Calculated properties

surface reaction CHCHC(O)CHCCHC_ads → CCHC(O)CHCCHC_ads + H_ads on single-crystal Ru(0001)
functional: harmonic transition-state theory on optB88-vdW//rev-vdW-DF2
remark: the same calculation in rev-vdW-DF2 missed its lab check on barriers
log10 of the forward rate constant in s⁻¹ (200 °C): 11.0
log10 of the forward rate constant in s⁻¹ (300 °C): 11.4
log10 of the forward rate constant in s⁻¹ (400 °C): 11.7
log10 of the backward rate constant in s⁻¹ (300 °C, per site at unit coverages): 7.9

the gas-phase dissociative ionization e⁻ + HSCH2CH2SH → HSCHCH2SH⁺ (rearranged) + H + 2 e⁻, parent molecule: 1,2-ethanedithiol
functional: PBE0-D3(BJ)//ωB97X-D3(BJ)
remark: not checked against measurements
thermochemical threshold energy at 0 K: 10.66 eV

the gas-phase reaction Fe(mmp)3 → Fe(mmp)2 + mmp, mmp: 1-methoxy-2-methyl-2-propoxo
functional: ωB97M-V//PBE0-D3(BJ)
remark: not checked against measurements
bond dissociation enthalpy at 298 K: 257.4 kJ/mol
Gibbs energy of reaction at 298 K and 1 bar: 192 kJ/mol
Gibbs energy of reaction at 500 K and 1 bar: 145 kJ/mol
Gibbs energy of reaction at 700 K and 1 bar: 99 kJ/mol

pair of neutral V and Lu atoms in vacuum, lowest electronic state found, relative to the separated-atom limit
functional: scalar-relativistic CCSD(T)
remark: not checked against measurements
interaction energy (0.8 Å apart): 353.8 eV
interaction energy (0.9 Å apart): 205.5 eV
interaction energy (1 Å apart): 123.1 eV
interaction energy (1.1 Å apart): 75.80 eV
interaction energy (1.2 Å apart): 47.42 eV
interaction energy (1.3 Å apart): 29.30 eV

180° domain boundary on (10-10) in wurtzite Al0.926Zn0.037Ti0.037N, zigzag IDB*, single disorder realization, 216 sites
functional: r²SCAN on r²SCAN+rVV10 geometries
remark: not checked against measurements
wall energy: 225 mJ/m²
mean barrier for the wall to move one step, held flat: 489 mJ/m²

oxygen vacancy in amorphous mixed In–Ga oxide, metal ratio In:Ga = 1:1, structure 7, 180 atoms per cell
functional: DD-PBE0 + transition-state theory with r²SCAN prefactors
remark: a learned potential made the glass; not checked against measurements; corrected for the glass's own relaxation
log10 of the defect's diffusivity in cm²/s (charge +2, at 100 °C): -20.2
log10 of the defect's diffusivity in cm²/s (charge +2, at 200 °C): -16.6
log10 of the defect's diffusivity in cm²/s (charge +2, at 300 °C): -14.2
log10 of the defect's diffusivity in cm²/s (charge +2, at 400 °C): -12.6

Al on Se's site in free-standing monolayer 2H-WSe2
functional: DFT-HSE06
remark: such sites, shapes and spins missed their lab check
distance from the Al atom to its nearest neighbour, W (charge +1): 3.24 Å
Bader charge of the Al atom (charge +1): 0.58 e
net spin moment (charge 0): 3 μB
distance from the Al atom to its nearest neighbour, W (charge 0): 2.73 Å
Bader charge of the Al atom (charge 0): 0.89 e
net spin moment (charge -1): 0.0 μB

amorphous phase of In-Ga-Zn-O with 5:1:6 cation stoichiometry, O atom (neighbours Zn at 1.98 Å (which has 4 O), Zn at 2.00 Å (4 O), In at 2.14 Å (4 O), In at 2.23 Å (6 O); 3.18 Å from the defect) at an O vacancy (charge +1; the missing O was bonded to 2 In and 2 Zn; nearest metals In at 1.7 Å, In at 2.1 Å, Zn at 2.4 Å, Zn at 2.7 Å and Zn at 2.9 Å)
functional: HSE06 on r²SCAN geometries
remark: not checked against measurements; a learned potential made the glass; it may ionize in a larger cell; this form is never the stable one in HSE06
isotropic ¹⁷O hyperfine coupling: -49.9 MHz
principal ¹⁷O hyperfine value (smallest in size): -37.6 MHz
principal ¹⁷O hyperfine value (middle in size): -37.8 MHz
principal ¹⁷O hyperfine value (largest in size): -74.5 MHz

ferroelectric orthorhombic HfO2, O_i center, charge -1, spin 1/2, about C1 symmetry, nucleus: Hf with 7 O at 2.05 to 2.21 Å, 2.07 Å from the atom with the most spin
functional: DFT-HSE06
remark: this charge is never the stable one; the electron may be partly the host's own; the isotropic part lacks core polarization
principal ¹⁷⁷Hf hyperfine value (smallest in size): -11.3 MHz
principal ¹⁷⁷Hf hyperfine value (middle in size): -11.4 MHz
principal ¹⁷⁷Hf hyperfine value (largest in size): -12.7 MHz

rhombohedral Sb2Te3 (space group R-3m), interstitial P, with the pure elements as reservoirs
functional: r²SCAN+rVV10 with HSE06 band edges
remark: an unsure finite-size correction; a lower state may be missing; not checked against measurements
formation energy with Fermi level in mid gap: 1.75 eV
most stable charge with Fermi level in mid gap: -1 e

gas-phase ligand exchange between WO2Cl2 and Si2H6 to form WH(O)2Cl and SiH3SiH2Cl
functional: r²SCAN-D4//ωB97X-D3(BJ)
remark: not checked against measurements
activation enthalpy at 298 K (from separated reactants, singlet path): 100.1 kJ/mol

the gas-phase dissociation AcOtBu⁺ → (CH3)3COC(O)CH2 + H⁺, parent molecule: tert-butyl acetate
functional: ωB97M-V//ωB97X-D3(BJ)
remark: not checked against measurements
dissociation energy at 0 K: 8.12 eV

H-decorated O vacancy near the interface of amorphous Al2O3 on amorphous InGa3Zn2O8, z = 2.6 Å into amorphous InGa3Zn2O8, with z = 0 at interface 1
functional: DFT-HSE06
remark: one site in one model; the passivant doesn't stay bonded at the defect
net spin moment (charge state +1): 0.00 μB
length of the H atom's shortest bond, to O (charge state +1): 0.966 Å
intrinsic atomic orbital (IAO) charge of the H atom (charge state +1): 0.39 e

gaseous ScCl2(OEt), name: dichloro(ethoxo)scandium
functional: B2GP-PLYP-D3(BJ)//ωB97X-D3(BJ)
remark: not checked against measurements
vertical ionization energy: 10.83 eV
adiabatic ionization energy: 10.01 eV
vertical electron affinity: 0.89 eV
adiabatic electron affinity: 1.12 eV
anion vertical detachment energy: 1.36 eV

surface reaction C2H2_ads → CHC_ads + H_ads on single-crystal Ir(111)
functional: harmonic transition-state theory on optB88-vdW//rev-vdW-DF2
remark: the same calculation in rev-vdW-DF2 missed its lab check on barriers
log10 of the forward rate constant in s⁻¹ (200 °C): -0.3
log10 of the forward rate constant in s⁻¹ (300 °C): 2.2
log10 of the forward rate constant in s⁻¹ (400 °C): 3.9
log10 of the backward rate constant in s⁻¹ (300 °C, per site at unit coverages): 5.9
log10 of the reaction probability per collision from the gas (300 °C): 0.0

YIrSi3 (space group I4mm), r2SCAN structure
functional: r²SCAN with spin–orbit coupling + Boltzmann transport with a constant relaxation time
remark: the same calculation in r2SCAN missed its lab check on Hall coefficients for a constant mean free path
ordinary weak-field Hall coefficient at 295 K (negative if electron-like) (field along a): -0.142 ×10⁻¹⁰ m³/C
ordinary weak-field Hall coefficient at 295 K (negative if electron-like) (field along c): 0.433 ×10⁻¹⁰ m³/C
ordinary weak-field Hall coefficient at 295 K (negative if electron-like) (averaged over directions): 0.049 ×10⁻¹⁰ m³/C

2H-WS2 (space group P63/mmc), I on S's site
functional: r²SCAN+rVV10 with HSE06 band edges
remark: a charge may not be stable; this method missed its lab check
transition level above valence band (0/-1): 1.48 eV
transition level below conduction band (0/-1): 0.10 eV

ZrHfO4 (space group Cmmm, no. 65), La_Hf center, chemical potentials referenced to the elemental phases
functional: r²SCAN with HSE06 band edges
remark: not checked against measurements
formation energy with Fermi level in mid gap: 2.10 eV
most stable charge with Fermi level in mid gap: -1 e

a-Si3N4 with an areal density of 4.3 per nm² for NH2 and 4.3 per nm² for NH, tricarbonyl(trimethylenemethane)ruthenium adsorbed on a full inhibitor layer of CF3COOH (bound by CF3COOH + NH2* → C2O2F3* + NH3; 3.4 per nm²), at a gas pressure of 10 Pa, in a 1.16 nm² simulation cell
functional: transition-state theory on HSE06-D3(BJ)//r²SCAN+rVV10
remark: not checked against measurements; one patch of a glass that a learned potential made; the slab has a lower form; with estimated vibrations
log10 of the equilibrium fractional coverage by the intact molecule, ignoring reactions (250 °C): -10.3

oxygen vacancy in amorphous In–Ga–Zn–O (In:Ga:Zn = 4:1:1), structure 1, 174 atoms per cell
functional: DD-PBE0
remark: a learned potential made the glass; not checked against measurements; the highest saddle's energy is only estimated
long-range migration barrier from the deepest site (charge +2): 1.43 eV

SiH2Cl2 adsorbed on Si-terminated C54-TiSi2(111) precovered with 3.7 N(CH3)2 per nm², 1.36 nm² cell
functional: rev-vdW-DF2
remark: this method missed its lab check on clean surfaces; an adsorbed state may be short-lived; it may split as it lands
adsorption energy (negative if bound): -0.35 eV

the gas-phase reaction AlHI2 → AlHI + I
functional: CCSD(T)//PBE0-D3(BJ)
remark: not checked against measurements
reaction enthalpy at 298 K: 338.3 kJ/mol

amorphous InGaZnO4 cooled from the melt at 3 K/ps, O atom (bonded to 1 In and 2 Ga; 3.93 Å from the defect) at interstitial H (charge +1; as a hydroxyl; nearest metals Ga at 2.3 Å, In at 2.5 Å, In at 2.8 Å, In at 3.1 Å and Zn at 3.2 Å)
functional: DFT-r2SCAN
remark: such values missed their lab check; a learned potential made the glass
quadrupole coupling C_Q of ¹⁷O: 2.42 MHz
field-gradient asymmetry η: 0.13

Pt5 cluster on Cu(111), most stable cluster geometry obtained, surface reaction not included
functional: RPBE
remark: the same calculation in r2SCAN+rVV10 missed its lab check; a larger cell may hold a lower, longer shape
binding energy per atom against isolated adatoms (positive if bound): 0.43 eV
energy to detach one atom as an isolated adatom: 0.74 eV
energy per atom relative to the bulk metal: 0.57 eV
binding energy per atom against free atoms (positive if bound): 4.26 eV
energy to split into adsorbed clusters of 3 and 2 atoms: 0.73 eV